Crystal; Space group; Case; Method; Volume [Å³ per atom]
AgCuCo; No. 107; at a pressure of 8 GPa; DFT-HSE06; 13.4